At the MACE-MPA-0 (machine-learned potential) level, HfZr2TiSe8 (space group P-42m) (remark: without LO-TO splitting) shows a top zone-centre optical mode of 242 cm^-1.
According to GGA-PBE, BaGeMoO6 (space group #149) (remark: without LO-TO splitting) has a top zone-centre optical mode of 731 cm^-1.
According to GGA-PBEsol, MgFBr (space group #194) (+2.4% uniaxial strain along [1-100], other dimensions held) has a calculated minimum direct band gap of 3.748 eV.
At the DFT-LDA level, bcc tantalum metal shows a bulk modulus K of 218 GPa. When it is measured, the bulk modulus is 192 GPa (bcc, single crystal, 300 K, adiabatic).
According to PBEsol+D3(BJ), SiO2 (silicon dioxide) (space group #15) has a calculated VBM–CBM gap of 6.31 eV. Measurements on SiO2 (amorphous) find a band gap of 8.9 eV (approximate).
According to GGA-PBEsol, ZrSiO4 (zirconium orthosilicate) (space group #65) has a Debye temperature ΘD from the average sound velocity of 773.9 K. Measurements on ZrSiO4 (zircon, metamict) find a Debye temperature of 607.5 K (single crystal, 298 K, from elastic constants, metamict (radiation-damaged), another sample, Hill average, ultrasonic pulse).
At the HSE06@PBE level, ordered Hg0.375Zn0.625S (space group #156) (+3% biaxial strain in the (0001) plane) shows a calculated minimum direct band gap of 1.438 eV.
According to PBE+D3(BJ), body-centered tetragonal zinc(II) oxide has a calculated VBM–CBM gap of 0.79 eV. Experimentally, ZnO (P63mc) has a band gap of 3.44 eV (0 K).
According to PET-OMat-S (machine-learned potential), Fe3Ni2 (space group P4/mmm) (+0.75% biaxial strain in the (100) plane) has a strain energy of 1.540 meV per atom and a half-trace of the in-plane stress tensor (compression negative) of 2.881 GPa.
At the GGA-PBEsol level, ordered In0.8Al0.2As (space group #8) (+3% uniaxial strain along [010]) shows a cell parameter a of 14.03 angstrom, a cell parameter along the b axis of 4.377 angstrom, a unit-cell parameter c of 10.34 angstrom, a density of 5.220 g/cm³, a mean NN distance of 2.571 angstrom and a minimum first-shell distance around In of 2.628 angstrom.
According to GGA-PBE, Fe2Pt3Co3 (space group #99) has a magnetization M of 1.46 μ_B/atom.
At the GGA-PBEsol level, CuAu-ordered GaP0.5As0.5 (-2% biaxial strain in the (001) plane) shows a volume per atom of 20.8 A^3/atom.
According to revPBE, Ga2NP (space group #156) (-3% biaxial strain in the (0001) plane) has an average DOS within approximately ±0.2 eV of the Fermi level of 0.094 states/eV per atom.
According to GGA-PBEsol, In3PAsSb (space group P3m1) has a formation energy from the elements of -0.12 eV/atom.
According to GGA-PBEsol, PbVGe2 (space group P4/mmm) has a density of 7.282 g/cm³, a mean NN distance of 2.597 angstrom, a cell parameter a of 4.848 angstrom, a unit-cell parameter c of 3.914 angstrom and a ⟨dNN⟩ (V site, 4-fold coordination) of 2.424 angstrom.
At the GGA-PBEsol level, a sheet of Ge2TeS2Se (remark: doubtful) shows an average DOS within approximately ±0.2 eV of the Fermi level of 0.308 states/eV per atom.